DFT results

Ta2Cu3Ge [No. 194]; r²SCAN; Ta-site V_zz -4.61 ×10²¹ V/m²; EFG asymmetry (Ta) 0.00; magnitude of C_Q(Ta) 353 MHz; highest ν_NQR(Ta) 75.7 MHz; Cu-site V_zz -2.33 ×10²¹ V/m²; EFG asymmetry (Cu) 0.58